Task: estimate the MACE-MPA-0+D3(BJ) (machine-learned potential) result for cadmium selenate (space group No. 31).
Answer: E_f -1.07 eV per atom
Experiment gives CdSeO4 (phase not stated) a formation enthalpy of -633 kJ/mol (single crystal, 298 K).

Task: estimate the DFT (PBEsol) result for La4Ni4FeRu3Al8 (space group No. 121).
Answer: E_f -0.44 eV per atom

Task: estimate the DFT-LDA result for In2AlSb3 (space group Cmc21) (remark: doubtful: it includes the strain energy of another functional's geometry).
Answer: E_f 0.01 eV per atom

Q: What does PET-OMat-S (machine-learned potential) give for Pb3S2I2 (space group No. 12)?
A: The E_f is -0.65 eV per atom.

Task: estimate the DFT-LDA result for FePd2Cu (space group No. 139) (remark: doubtful: it includes the strain energy of another functional's geometry).
Answer: E_f -0.04 eV per atom

Task: estimate the TM result for SrAg2GeS4 (space group Pmn21) (remark: doubtful: it includes the strain energy of another functional's geometry).
Answer: E_f -0.71 eV per atom

Task: estimate the r2SCAN meta-GGA result for La3GaO (space group C2/m).
Answer: E_f -1.46 eV per atom

Q: What does OFR2 give for NiPtAg4Cu10 (space group No. 6) (remark: doubtful: it includes the strain energy of another functional's geometry)?
A: The E_f is 0.08 eV per atom.

Q: What does r2SCAN meta-GGA give for CdZn4Te5 (space group No. 82)?
A: The E_f is -0.56 eV per atom.

Task: estimate the optB86b-vdW result for YTaAl (space group No. 129) (remark: doubtful: it includes the strain energy of another functional's geometry).
Answer: E_f -0.21 eV per atom

Q: What does HSE06 hybrid DFT give for Ag6GeSO8 (space group I41/amd) (remark: doubtful: it includes the strain energy of another functional's geometry)?
A: The E_f is -0.81 eV per atom.

Task: estimate the rev-vdW-DF2 result for CdHgV2O6 (space group No. 1).
Answer: E_f -1.96 eV per atom

Task: estimate the MACE-MPA-0 (machine-learned potential) result for In5As2Sb3 (space group R-3m).
Answer: E_f -0.01 eV per atom

Q: What does DFT (PBEsol) give for ZrTiSb2 (space group No. 4)?
A: The E_f is -0.66 eV per atom.

Task: estimate the DFT-LDA result for Ag2SnTe3 (space group Cmc21) (remark: doubtful: it includes the strain energy of another functional's geometry).
Answer: E_f 0.05 eV per atom

Task: estimate the DFT-LDA result for SrPbHf2O6 (space group Cm) (remark: doubtful: it includes the strain energy of another functional's geometry).
Answer: E_f -3.21 eV per atom

Q: What does optB86b-vdW give for AuSn2Sb (space group R-3m) (remark: doubtful: it includes the strain energy of another functional's geometry)?
A: The E_f is -0.10 eV per atom.

Q: What does HSE06 hybrid DFT give for Cd2Hg2ZnS5 (space group Cm)?
A: The E_f is -0.56 eV per atom.

Task: estimate the SOGGA result for Hf6Si2P (space group P-62m) (remark: doubtful: it includes the strain energy of another functional's geometry).
Answer: E_f -0.90 eV per atom

Q: What does r2SCAN meta-GGA give for ZnCdS2 (space group No. 6)?
A: The E_f is -0.88 eV per atom.

Q: What does rVV10 give for Pb3CdSSe3 (space group No. 44)?
A: The E_f is -0.53 eV per atom.

Task: estimate the LAK result for Ta3Al2C (space group No. 213).
Answer: E_f -0.54 eV per atom

Task: estimate the r2SCAN meta-GGA result for Pt2Au2Mg3Ag (space group R-3m).
Answer: E_f -0.39 eV per atom

Q: What does PET-OMat-S (machine-learned potential) give for CeY3Rh4P4 (space group No. 5)?
A: The E_f is -1.27 eV per atom.

Q: What does DFT-LDA give for Cu4ICl3 (space group No. 215)?
A: The E_f is -0.44 eV per atom.

Task: estimate the r2SCAN+SOC result for La5In3 (space group No. 140) (remark: doubtful: it includes the strain energy of another functional's geometry).
Answer: E_f -0.55 eV per atom

Task: estimate the TM result for Hg2SSe (space group No. 122).
Answer: E_f -0.12 eV per atom

Task: estimate the rVV10 result for an isolated sheet of YInI6 (space group No. 5) (number of layers: 1).
Answer: E_f -1.22 eV per atom

Q: What does DFT-LDA give for MnGeTe3 (space group R-3) (remark: doubtful: it includes the strain energy of another functional's geometry)?
A: The E_f is 0.07 eV per atom.

Task: estimate the DFT (PBEsol) result for Mg2MnCdS2Te2 (space group No. 8).
Answer: E_f -0.70 eV per atom

Task: estimate the SevenNet-0+D3(BJ) (machine-learned potential) result for GeO2 (space group C2/m).
Answer: E_f -1.72 eV per atom
Experimentally, GeO2 (phase not stated) has a formation enthalpy of -580 kJ/mol, or -2.004 eV/atom (298 K).

Task: estimate the r2SCAN meta-GGA result for Gd4RhIn (space group F-43m).
Answer: E_f -0.54 eV per atom